bare amorphous InGaZnO4, Hf atom (bonded to 4 N, and to 2 O of the surface) of intact adsorbed Hf(NMe2)4, coverage 0.86 per nm² | r2SCAN ΔSCF on r2SCAN+rVV10 geometries (remark: not checked against measurements; one small patch, and a learned potential made the glass; partly dissociated, with a bond stretched by over 18%; less sure for a transition metal in a compound) | ΔBE(Hf 4f7/2) vs. Hf bound to 4 N in Hf(NMe2)4(g): 2.11 eV | initial-state part of the Hf 4f7/2 shift (relative to Hf bonded to 4 N in gaseous Hf(NMe2)4): 3.03 eV | final-state (screening) part of the Hf 4f7/2 shift (relative to Hf bonded to 4 N in gaseous Hf(NMe2)4): -0.92 eV
pristine tungsten (110) substrate, Hf atom (in Br4Hf; bonded to 4 Br, and to 4 W of the surface) of reacted HfBr4 (split into Br2Hf (on W) and 2 × Br (on W)), at a coverage of 0.88/nm² | r2SCAN ΔSCF on r2SCAN+rVV10 geometries (remark: not checked against measurements; other products may be lower; less sure for a transition metal in a compound) | Hf 4f7/2 CLS relative to Hf coordinated to 4 Br in an isolated HfBr4 molecule, with the pre-adsorption surface work function added: -3.89 eV | Hf 4f7/2 BE shift due to initial-state effects, relative to Hf with bonds to 4 Br in HfBr4 vapor, with the adsorbate-free surface's WF added: -0.93 eV | core-hole relaxation component of the hafnium 4f7/2 binding energy shift relative to Hf bonded to 4 Br in an isolated HfBr4 molecule, vacuum-aligned by adding the work function of the adsorbate-free slab: -2.96 eV
hydroxyl-covered monoclinic HfO2(-111) with OH densities of 2.3 nm⁻² (terminal) and 2.3 nm⁻² (bridging), surface Hf atom (bonded to 7 O; 1.5 Å below the adsorbate-free surface's top heavy atom) beside the adsorbed product of the step O-H* + SiMe3(NMe2) → O-SiMe3* + HNMe2, at a coverage of 0.76/nm² | HSE06 ΔSCF on r2SCAN+rVV10 geometries (remark: its lab check passed, but had no case like this; the product may have lower forms; less sure for a transition metal in a compound) | Hf 4f7/2 relative binding energy (substrate line set to zero): 0.34 eV
dehydrated a-SiO2 (strained, exposed Si sites, 1.4 free OH nm⁻²), Hf atom (in Br3Hf; bonded to 3 Br, and to 2 O of the surface) of reacted HfBr4 (split into Br3Hf (on O and Si) and Br (on Si)), at a coverage of 0.69/nm² | HSE06 ΔSCF on r2SCAN+rVV10 geometries (remark: not checked against measurements; one small patch, and a learned potential made the glass; the surface is metastable, as it has a lower form; other products may be lower; less sure for a transition metal in a compound) | EB(Hf 4f7/2) − EB(Hf 4f7/2 of Hf bonded to 4 Br in gas-phase HfBr4): -1.06 eV
adsorbate-free wurtzite-type ZnO(10-10), Hf atom (in Cl2Hf; bonded to 2 Cl, and to 4 O of the surface) of the adsorbed product of the step HfCl3* → HfCl2* + Cl* (earlier: HfCl4 dissociates at its bond to Cl), at a coverage of 0.75/nm² | PBEsol ΔSCF on r2SCAN+rVV10 geometries (remark: not checked against measurements; the product may have lower forms; less sure for a transition metal in a compound) | EB(Hf 4f7/2) − EB(Hf 4f7/2 of Hf bonded to 4 Cl in gas-phase HfCl4): -2.37 eV
(0001) surface of β-Si3N4 with NH2 and NH coverages of 6.0 and 6.0 nm⁻², Hf atom (in C4H14HfN3; bonded to 3 N, and to 2 N of the surface) of the adsorbed product of the step N-Hf(NMe2)3* + NH3 → N-Hf(NH2)(NMe2)2* + HNMe2 (earlier: Hf(NMe2)4 binds at N-H and loses NMe2 as HNMe2), at a coverage of 0.67/nm² | PBEsol ΔSCF on r2SCAN+rVV10 geometries (remark: not checked against measurements; the product may have lower forms; less sure for a transition metal in a compound) | ΔBE(Hf 4f7/2) vs. Hf bound to 4 N in Hf(NMe2)4(g): -1.15 eV
(010)-oriented β-Ga2O3 with a hydroxylated surface (terminal OH: 5.8 × 10¹⁴ cm⁻², bridging OH: 5.8 × 10¹⁴ cm⁻²), Hf atom (in C6H18HfN3; bonded to 3 N, and to 4 O of the surface) of the adsorbed product of the step O-H* + Hf(NMe2)4 → O-Hf(NMe2)3* + HNMe2, at a coverage of 0.73/nm² | HSE06 ΔSCF on r2SCAN+rVV10 geometries (remark: not checked against measurements; the product may have lower forms; less sure for a transition metal in a compound) | ΔBE(Hf 4f7/2) vs. Hf bound to 4 N in Hf(NMe2)4(g): 0.32 eV
pristine copper (111) substrate, Hf atom (in Cl3Hf; bonded to 3 Cl, and to Cu of the surface) of the adsorbed product of the step HfCl4 → HfCl3* + Cl*, at a coverage of 1.14/nm² | r2SCAN ΔSCF on r2SCAN+rVV10 geometries (remark: not checked against measurements; the product may have lower forms; less sure for a transition metal in a compound) | Hf 4f7/2 CLS relative to Hf coordinated to 4 Cl in an isolated HfCl4 molecule, with the pre-adsorption surface work function added: -3.33 eV | Hf 4f7/2 BE shift due to initial-state effects, relative to Hf with bonds to 4 Cl in HfCl4 vapor, with the adsorbate-free surface's WF added: -0.38 eV | core-hole relaxation component of the hafnium 4f7/2 binding energy shift relative to Hf bonded to 4 Cl in an isolated HfCl4 molecule, vacuum-aligned by adding the work function of the adsorbate-free slab: -2.95 eV
hydroxylated m-ZrO2(-111) at a bridging OH coverage of 4.5 nm⁻², Hf atom (in C11H24HfN3; bonded to 3 N and 5 C, and to O of the surface) of reacted HfCp(NMe2)3 (turned into C11H24HfN3 (with H from the slab, on O)), at a coverage of 0.75/nm² | HSE06 ΔSCF on r2SCAN+rVV10 geometries (remark: not checked against measurements; other products may be lower; less sure for a transition metal in a compound) | binding-energy shift of the Hf 4f7/2 photoemission line relative to the Hf site bonded to 3 N and 5 C in the gas-phase HfCp(NMe2)3 precursor: 0.09 eV
gaseous tetraisopropoxohafnium (Hf(OiPr)4), Hf atom (bonded to 4 O), gas phase, single molecule | RPBE ΔSCF on r2SCAN+rVV10 geometries (remark: its lab check passed, but lacked some of these elements; less sure for a transition metal in a compound) | EB(Hf 4f7/2) − EB(Hf 4f7/2 of Hf bonded to 4 Cl in gas-phase HfCl4): -3.00 eV
2×1-reconstructed Si(100) slab with both atoms of every dimer singly H-terminated, Hf atom (in Cl3Hf; bonded to 3 Cl, and to Si of the surface) of the adsorbed product of the step Si-H* + HfCl4 → Si-HfCl3* + HCl, at a coverage of 0.85/nm² | r2SCAN ΔSCF on r2SCAN+rVV10 geometries (remark: not checked against measurements; the product may have lower forms; less sure, as electrons probably drifted into a level that the hole pulls down; less sure for a transition metal in a compound) | EB(Hf 4f7/2) − EB(Hf 4f7/2 of Hf bonded to 4 Cl in gas-phase HfCl4): -2.64 eV | Hf 4f7/2 final-state shift (screening part only) vs. Hf bonded to 4 Cl in HfCl4(g): -2.19 eV
clean (100) surface of germanium with p(2×2) ordering of buckled dimers, Hf atom (in Cl3Hf; bonded to 3 Cl, and to 2 Ge of the surface) of the adsorbed product of the step HfCl4 → HfCl3* + Cl*, at a coverage of 0.78/nm² | r2SCAN ΔSCF on r2SCAN+rVV10 geometries (remark: not checked against measurements; the product may have lower forms; less sure, as electrons probably drifted into a level that the hole pulls down; less sure for a transition metal in a compound) | EB(Hf 4f7/2) − EB(Hf 4f7/2 of Hf bonded to 4 Cl in gas-phase HfCl4): -2.86 eV | Hf 4f7/2 final-state shift (screening part only) vs. Hf bonded to 4 Cl in HfCl4(g): -2.63 eV
bare (110)-oriented surface of rutile-structured SnO2, Hf atom (in Cl3Hf; bonded to 3 Cl, and to 3 O of the surface) of the adsorbed product of the step HfCl4 → HfCl3* + Cl*, at a coverage of 0.78/nm² | r2SCAN ΔSCF on r2SCAN+rVV10 geometries (remark: not checked against measurements; the product may have lower forms; less sure for a transition metal in a compound) | EB(Hf 4f7/2) − EB(Hf 4f7/2 of Hf bonded to 4 Cl in gas-phase HfCl4): -0.72 eV | Hf 4f7/2 binding-energy shift excluding final-state relaxation, relative to Hf coordinated to 4 Cl in gaseous HfCl4: 0.52 eV | Hf 4f7/2 final-state shift (screening part only) vs. Hf bonded to 4 Cl in HfCl4(g): -1.24 eV
Ru(0001) with one hcp-bound O atom per four top-layer Ru atoms (2×2 periodicity), Hf atom (bonded to 4 Br, and to O and 2 Ru of the surface) of intact adsorbed HfBr4, at a coverage of 0.99/nm² | PBEsol ΔSCF on r2SCAN+rVV10 geometries (remark: not checked against measurements; partly dissociated, with a bond stretched by over 18%; a bond of the surface opens; less sure for a transition metal in a compound) | Hf 4f7/2 CLS relative to Hf coordinated to 4 Br in an isolated HfBr4 molecule, with the pre-adsorption surface work function added: -2.67 eV
O-terminated TiN(111) (1 ML of O on the sites of the next N layer, with H on one third of the O atoms), Hf atom (bonded to 4 Br, and to O of the surface) of intact adsorbed HfBr4, at a coverage of 1.08/nm² | r2SCAN ΔSCF on r2SCAN+rVV10 geometries (remark: not checked against measurements; an idealized termination; less sure for a transition metal in a compound) | Hf 4f7/2 CLS relative to Hf coordinated to 4 Br in an isolated HfBr4 molecule, with the pre-adsorption surface work function added: -3.56 eV | Hf 4f7/2 BE shift due to initial-state effects, relative to Hf with bonds to 4 Br in HfBr4 vapor, with the adsorbate-free surface's WF added: -1.62 eV | core-hole relaxation component of the hafnium 4f7/2 binding energy shift relative to Hf bonded to 4 Br in an isolated HfBr4 molecule, vacuum-aligned by adding the work function of the adsorbate-free slab: -1.94 eV